Calculated properties

Q: What does PBEsol give for a film with its surfaces parallel to the (110) planes of HfAuAg (thickness t ≈ 8 Å)?
A: The theoretical band gap is 0.00 eV.

Q: What does LDA give for Ti incorporated on the vanadium sublattice (Ti_V) (site 1 of 2) in V4Mo3 in R-3m (1 out of 16)?
A: The density of states N(E) averaged over approximately E_F ± 0.4 eV is 1.007 states/eV per atom.

Task: estimate the r²SCAN result for the (0001) surface of Ba3MnN3 in P6_3/m (10.9 Å thick film).
Answer: mean NN distance 2.149 Å, film thickness t from the outermost nuclear positions 8.277 Å and shortest nearest-neighbor distance 1.664 Å

Task: estimate the PET-OMAD-S (machine-learned potential) result for a neutral Si vacancy (VSi) (next to 9 Si, 1 Ti, 2 W and 2 Zr) in ZrTiW2Si8 in C222 (24-atom supercell, referenced to the pure elements).
Answer: defect formation enthalpy ΔH_f 1.62 eV

Task: estimate the r²SCAN result for the (010) surface of Fr2Zn2Te3 in C2/m (4.5 Å thick film) (remark: doubtful: the cells may differ in a second way, such as a distortion that only some of them made, so their differences needn't come from the stated change).
Answer: E_vac − E_VBM 4.44 eV

Experimentally, CuInTe2 (chalcopyrite, I-42d) has a density of 6.1 g/cm³.
Q: What does PBEsol give for CuInTe2 in Fdd2?
A: The a is 8.745 Å, the cell length b is 8.750 Å, the unit-cell edge length c is 12.38 Å, the density ρ is 6.080 g/cm3, the mean NN distance is 2.620 Å and the mean interatomic distance between indium and its 4 nearest neighbouring atoms is 2.816 Å.

Q: What does r²SCAN give for a neutral Si vacancy (VSi) (next to 4 Si) in a sheet of Si2Te (24 atoms/cell)?
A: The theoretical largest E_g near the Fermi energy is 0.275 eV and the theoretical HOMO-LUMO energy gap ΔE_HL is 0.000 eV.

Task: estimate the WC result for CaMgS2 in Cmcm.
Answer: reciprocal of the direction-averaged inverse hole effective mass 0.507 m_0

Task: estimate the r2SCAN+D3(BJ) result for the (11-20) surface of MgHg3ZnTe5 in R3m (9.1 Å thick film).
Answer: E_vac − E_VBM 5.34 eV

Q: What does PBEsol give for Ca substituting for Ru in CsCl-type RuSi in Pm-3m (1 in 16)?
A: The density of states N(E) averaged over approximately E_F ± 0.4 eV is 0.252 states/eV per atom.

Task: estimate the PBEsol result for ErTl in Pm-3m.
Answer: density of states N(E) averaged over approximately E_F ± 0.2 eV 3.996 states/eV per atom, mean carrier speed at the Fermi energy 0.992 10⁵ m/s, spin polarization around the Fermi energy -86.27 % and maximum spin magnetic moment on a single atom 2.404 Bohr magnetons

Q: What does PBEsol give for Ge incorporated on the In sublattice (GeIn) in LaInAl in P31m (1 out of 9)?
A: The density of states N(E) averaged over approximately E_F ± 0.4 eV is 0.625 states/eV per atom.